Computed values

Na2La4Ta2S11O [P1, No. 1] was studied in r²SCAN, where its formation energy equals -2.01 eV/atom. Within LDA+SOC, NaLuTe2 [R-3m, No. 166] (remark: doubtful: it includes the strain energy of another functional's geometry) is found to have a formation energy of -1.21 eV/atom. Measurements on Ca2SiO4 (Pnma) find a formation enthalpy of -2253 kJ/mol (γ, 298 K). gamma-dicalcium silicate was studied in WC (remark: doubtful: it includes the strain energy of another functional's geometry), where its formation energy equals -3.11 eV/atom. Within GGA-PBEsol, NiRh3Al6 [Amm2, No. 38] is found to have a formation energy of -0.78 eV/atom. Within TM, Ca2Au [I4/mmm] is found to have a formation energy of -0.43 eV/atom. Within HSE06, YbPt2Si2 [I4/mmm, No. 139] is found to have a formation energy of -0.98 eV/atom. Within PET-OMAD-S (machine-learned potential), TaNbC [Cm, No. 8] is found to have a formation energy of -0.61 eV/atom. Mg2PbGeN4 [Pmn2_1, No. 31] was studied in r²SCAN (remark: doubtful: two programs disagree under PBEsol), where its formation energy equals -0.37 eV/atom. tungsten trisulfide [P4/ncc, No. 130] was studied in rev-vdW-DF2, where its formation energy equals -0.45 eV/atom. Within r2SCAN+SOC, In4AlGaN4Sb2 [P1, No. 1] (remark: doubtful: it includes the strain energy of another functional's geometry) is found to have a formation energy of -0.14 eV/atom. MgLaPd2Ga [I-4m2, No. 119] was studied in MS2, where its formation energy equals -0.70 eV/atom. Be2CdZnTe4 [P3m1, No. 156] was studied in r2SCAN+D3(BJ)-ATM, where its formation energy equals -0.42 eV/atom.